According to HSE06 hybrid DFT, HgMnBr$_{6}$ (C2/m) has a total magnetic moment per atom of 0.38 μB/atom. According to rev-vdW-DF2+SOC, GdInCl$_{6}$ (C2/c) has a total magnetic moment per atom of 0.87 μB/atom. At the r2SCAN meta-GGA level, 2H delafossite CuCrO$_{2}$ (parallel spins) shows a total magnetic moment per atom of 0.75 μB/atom. According to PBEsol+D3, CeGaO3 (Pm-3m) has a total magnetic moment per atom of 0.20 μB/atom.